Crystal & Symmetry & System & Theory & Average outward relaxation of the first-neighbor shell around the defect [angstrom] & Largest host-atom relaxation distance [angstrom] \\
\hline
Be5CdO6 & Cm, #8 & neutral vacant O site (VO) (site 5 of 6), 36-atom host supercell & LDA & 0.085 & 0.508 \\
W2MoN3 & P3m1, #156 & neutral vacant Mo site (VMo) (site 2 of 2), 48-atom host supercell & PBE & 0.037 & 0.185 \\